Calculated properties

crystal & space group & system & method & remark & result \\
\hline
Nb3Al & Pm-3n & unsupported (111) film with a thickness of 0.49 nm, made, 7 atomic layers, both faces Al-terminated, 300 K, current along [10-1], by projection on atomic spheres & r²SCAN & - & fraction of the ballistic conductance carried by layer 7 from the top (Al) 1.2 % \\
Cu & Fm-3m & unsupported (110) film with a thickness of 1.14 nm, made, 9 atomic layers, with 5.5 N atoms/nm² adsorbed in an ordered layer on the top face, 300 K, current along [1-10], by projection on atomic spheres & r²SCAN & the adsorbed layer is unstable against desorbing as molecules & fraction of the ballistic conductance carried by layer 6 from the top 9.7 %; fraction of the ballistic conductance carried by layer 7 from the top 10.8 %; fraction of the ballistic conductance carried by layer 8 from the top 9.9 %; fraction of the ballistic conductance carried by layer 9 from the top 10.1 % \\
CoSi & P213 & unsupported (111) film with a thickness of 0.76 nm, made, 12 atomic layers, unlike faces with the top one Co-terminated and cut 0.71 Å above the next Si layer, with 3 N atoms/nm² adsorbed in an ordered layer on the top face, 300 K, current along [10-1], by projection on atomic spheres & r²SCAN & magnetic here, unlike the bulk, perhaps spuriously; functionals differ widely on its moments & relative contribution of adsorbed nitrogen to the ballistic conductance 2.0 %; fraction of the ballistic conductance carried by layer 1 from the top (Co) 12.2 %; fraction of the ballistic conductance carried by layer 2 from the top (Si) 3.2 %; fraction of the ballistic conductance carried by layer 3 from the top (Co) 23.5 %; fraction of the ballistic conductance carried by layer 4 from the top (Si) 0.8 %; fraction of the ballistic conductance carried by layer 5 from the top (Co) 6.4 % \\
Cu3Al & Pmmn & free-standing 1.16 nm thick (010) film, with the a axis shorter than b, 9 atomic layers, both faces Al/Cu-terminated, 300 K, current along [100], by projection on atomic spheres & r²SCAN & - & fraction of the ballistic conductance carried by layer 1 from the top (Al/Cu) 9.3 %; fraction of the ballistic conductance carried by layer 2 from the top (Cu) 13.6 %; fraction of the ballistic conductance carried by layer 3 from the top (Al/Cu) 8.8 %; fraction of the ballistic conductance carried by layer 4 from the top (Cu) 13.9 %; fraction of the ballistic conductance carried by layer 5 from the top (Al/Cu) 9.1 % \\
NbSi2 & P6222 & unsupported (10-10) film with a thickness of 1.2 nm, made, 17 atomic layers, both faces Si-terminated and cut 0.66 Å above the next Si layer, 300 K, current along [1-210], by projection on atomic spheres & r²SCAN & - & fraction of the ballistic conductance carried by layer 1 from the top (Si) 7.5 %; fraction of the ballistic conductance carried by layer 2 from the top (Si) 1.1 %; fraction of the ballistic conductance carried by layer 3 from the top (Nb) 22.4 %; fraction of the ballistic conductance carried by layer 4 from the top (Si) 1.6 %; fraction of the ballistic conductance carried by layer 5 from the top (Si) 1.1 %; fraction of the ballistic conductance carried by layer 6 from the top (Nb) 8.4 % \\
NiSi & Pnma & unsupported (100) film with a thickness of 1.28 nm, made, 20 atomic layers, both faces Si-terminated and cut 0.87 Å above the next Ni layer, with 5.4 F atoms/nm² adsorbed in an ordered layer on the top face, 300 K, current along [010], by projection on atomic spheres & r²SCAN & - & fraction of the ballistic conductance carried by layer 18 from the top (Ni) 9.0 %; fraction of the ballistic conductance carried by layer 19 from the top (Ni) 12.5 %; fraction of the ballistic conductance carried by layer 20 from the top (Si) 3.0 % \\
Al3Ti & I4/mmm & unsupported (101) film with a thickness of 2.88 nm, made, D022 structure, 33 atomic layers, both faces Al-terminated and cut 0.87 Å above the next Al layer, 300 K, current along [010], by projection on atomic spheres & r²SCAN & - & fraction of the ballistic conductance carried by layer 7 from the top (Ti) 10.0 %; fraction of the ballistic conductance carried by layer 8 from the top (Al) 0.6 %; fraction of the ballistic conductance carried by layer 9 from the top (Al) 0.6 %; fraction of the ballistic conductance carried by layer 10 from the top (Al) 0.5 %; fraction of the ballistic conductance carried by layer 11 from the top (Ti) 10.4 %; fraction of the ballistic conductance carried by layer 12 from the top (Al) 0.6 % \\
Cu2Al3 & P-3m1 & free-standing 0.74 nm diameter [2-1-10] nanowire, 12 atoms per repeat, as Al7Cu5, 300 K, current along the wire, by projection on atomic spheres & r²SCAN & partly reconstructed from the ideal cut & proportion of the total ballistic conductance G_bal on atoms with reduced coordination 85.0 % \\